bare Cu(111), reaction Ru(tmm)(CO)3 → Ru(tmm)(CO)2* + CO* (Ru(tmm)(CO)3 = tricarbonyl(trimethylenemethane)ruthenium) at a full inhibitor layer of p-toluidine (bound by toluidine → C7H8N* + ½ H2; 4.0 per nm²), 1.48 nm² cell | rev-vdW-DF2//r2SCAN+rVV10 (remark: not checked against measurements; a surface atom is drawn up, over an unknown barrier; the inhibitors move aside, over an unknown barrier) | reaction energy (from the separated reactants to the adsorbed products): 1.32 eV
amorphous HfO2 with 6.7 OH per nm², tetrakis(dimethylamido)hafnium adsorbed on a full inhibitor layer of benzotriazole (bound by benzotriazole + OH* → C6H4N3* + H2O; 4.2 per nm²), less one molecule per cell,, 1.19 nm² cell | r2SCAN+rVV10 (remark: one patch of a glass that a learned potential made) | shortest distance from the molecule's H to an inhibitor's H: 2.13 Å | height of the precursor's Hf above the undisturbed layer's top heavy atom: 0.8 Å | net Bader charge of the adsorbed molecule: 0.00 e
bare TiN(100), H2 adsorbed on a full inhibitor layer of N,N-dimethylaniline (bound by PhNMe2 → C8H10N* + ½ H2; 2.2 per nm²), 1.78 nm² cell | optB88-vdW//r2SCAN+rVV10 (remark: r2SCAN+rVV10 missed its lab check on layers' densities and losses) | molecular adsorption energy (negative if bound): -0.10 eV
bare W(110), reaction MoO2Cl2 → MoOCl2* + O* at a full inhibitor layer of aniline (bound by aniline → C6H6N* + ½ H2; 2.7 per nm²), 1.48 nm² cell, gas at 10 Pa | transition-state theory on rev-vdW-DF2//r2SCAN+rVV10 (remark: not checked against measurements; a higher saddle may lie on the way; from a constrained structure, not a true saddle; other bonds change too; with estimated vibrations) | log10 of the reverse rate constant in s⁻¹ (400 °C): 12.2 | log10 of the forward rate per site in s⁻¹, ignoring the reverse reaction (400 °C): 4.2
bare Ru(0001) surface, reaction Ru(tmm)(CO)3 → Ru(tmm)(CO)2* + CO* (Ru(tmm)(CO)3 = tricarbonyl(trimethylenemethane)ruthenium) at a full inhibitor layer of pinacolborane (bound by HBpin → BC6H12O2* + ½ H2; 2.5 per nm²), 10 Pa gas pressure, 1.57 nm² cell | transition-state theory on optB88-vdW//r2SCAN+rVV10 (remark: not checked against measurements; from a constrained structure, not a true saddle; the final products' energy is unknown; the inhibitors move aside, over an unknown barrier; the top may be a constrained point on the way into the layer; with estimated vibrations) | log10 of the net rate per site in s⁻¹, ignoring competing reactions (150 °C): -39.0 | log10 of the net rate per site in s⁻¹, ignoring competing reactions (250 °C): -31.7 | log10 of the net rate per site in s⁻¹, ignoring competing reactions (350 °C): -26.7
α-cristobalite SiO2(101) with a surface Si-H density of 4.9 nm⁻², reaction Si-H* + Hf(MeCp)2Me(OMe) → Si-Hf(MeCp)2(OMe)* + CH4 (Hf(MeCp)2Me(OMe) = methoxo(methyl)bis(methylcyclopentadienyl)hafnium), 10 Pa gas pressure, 1.63 nm² cell | transition-state theory on optB88-vdW//r2SCAN+rVV10 (remark: r2SCAN+rVV10 missed its lab check on sticking probabilities; with estimated vibrations) | log10 of the net rate per site in s⁻¹, ignoring competing reactions (150 °C): -16.5 | log10 of the net rate per site in s⁻¹, ignoring competing reactions (250 °C): -14.2 | log10 of the net rate per site in s⁻¹, ignoring competing reactions (350 °C): -12.6 | log10 of the net rate per site in s⁻¹, ignoring competing reactions (450 °C): -11.4
a-Si3N4 with an areal density of 4.3 per nm² for NH2 and 4.3 per nm² for NH, reaction N-H* + Ru(EtCp)2 → N-Ru(EtCp)* + EtCpH (Ru(EtCp)2 = bis(ethylcyclopentadienyl)ruthenium) at a full inhibitor layer of pinacolborane (bound by HBpin + H* → BC6H12O2* + H2; 1.7 per nm²), less one molecule per cell,, 1.16 nm² of surface per supercell | HSE06-D3(BJ)//r2SCAN+rVV10 (remark: not checked against measurements; its edge-sharing tetrahedra may be unusually reactive; one patch of a glass that a learned potential made; the slab has a lower form) | transition-state energy (relative to the separated reactants): 1.38 eV | activation barrier (from the adsorbed state): 2.63 eV | shift of the transition-state energy by the inhibitor (inhibited less uninhibited surface, each at its best site): -0.29 eV | reaction energy (from the separated reactants to the adsorbed products): 0.98 eV | reaction energy (from the separated reactants to the separated products): 1.98 eV
Cu2O(100) with 5.6 bridging OH per nm² (a model of copper's native oxide), carrying the product of Ru(cymene)(chd) → C16H21Ru* + H* (by C-H scission, and then H2O leaves to the gas, taking the surface's OH with it), reaction Ru(cymene)(C6H7)* + H2 → RuH(C6H7)(cymene·H)*, 1.43 nm² of surface per supercell | HSE06-D3(BJ)//r2SCAN+rVV10 (remark: not checked against measurements; a lower path may exist; the precursor's own reaction is doubtful) | activation barrier (from the adsorbed state): 1.66 eV | transition-state energy (relative to the separated reactants): 1.54 eV
(0001)-oriented hexagonal La2O3 with a hydroxyl-terminated surface carrying 10.0 OH sites per nm², reaction [C4H9S]* + MoCl5 → Cl* + [C4H9S]MoCl4 at a full inhibitor layer of butanethiol (bound by BuSH + OH* → C4H9S* + H2O; 5.8 per nm²), 10 Pa gas pressure, 1.20 nm² cell | transition-state theory on optB88-vdW//r2SCAN+rVV10 (remark: not checked against measurements; a higher saddle may lie on the way; an unconfirmed saddle; the slab has a lower form; the surface has many forms, and lower ones may exist; with estimated vibrations) | Arrhenius activation energy of the reaction from the adsorbed state (400 °C): 3.33 eV | log10 of the rate constant of the reaction from the adsorbed state in s⁻¹ (400 °C): -13.5 | log10 of the reaction probability per collision (400 °C): -26.2
amorphous RuO2 film on Ru(0001) bearing 3.8 OH/nm² (model of the native oxide on Ru), reaction C4H9S* + H2O → BuSH + OH* at a full inhibitor layer of butanethiol (bound by BuSH + OH* → C4H9S* + H2O; 3.8 per nm²), 1.57 nm² of surface per supercell | r2SCAN+rVV10 (remark: a structure isn't fully relaxed; one patch of a glass that a learned potential made) | Bader charge of the reacting S atom at the transition state: -0.16 e | Bader charge of the reacting O atom at the transition state: -1.09 e | Bader charge of the reacting H atom at the transition state: 0.27 e
a-Al2O3 with 7.2 F/nm², reaction Hf(NEtMe)4 → Hf(NEtMe)3* + NEtMe* (Hf(NEtMe)4 = tetrakis(ethylmethylamido)hafnium), 2.22 nm² of surface per supercell | HSE06-D3(BJ)//r2SCAN+rVV10 (remark: r2SCAN+rVV10 missed its lab check on barriers; includes a rearrangement of the surface; one patch of a glass that a learned potential made; the slab has a lower form) | activation barrier (from the adsorbed state): 0.79 eV
bare Mo(110) surface, reaction [C6H6N]* + MoF6 → F* + [C6H6N]MoF5* at a full inhibitor layer of aniline (bound by aniline → C6H6N* + ½ H2; 2.6 per nm²), 1.54 nm² of surface per supercell | r2SCAN+rVV10 | reacting Mo-N distance at the transition state: 2.84 Å | reacting Mo-F distance at the transition state (shorter of two): 1.93 Å | reacting Mo-F distance at the transition state (longer of two): 4.32 Å
amorphous MoO3 with 4.1 OH per nm² (a model of molybdenum's native oxide), carrying the product of O-H* + Ru(C6H6)(chd) → O-Ru(C6H6)(chd·H)*, H2 adsorbed, 1.46 nm² cell, gas at 10 Pa | transition-state theory on rev-vdW-DF2//r2SCAN+rVV10 (remark: not checked against measurements; one patch of a glass that a learned potential made; the precursor's own reaction is doubtful) | log10 of the equilibrium fractional coverage by the intact molecule, ignoring reactions (250 °C): -8.1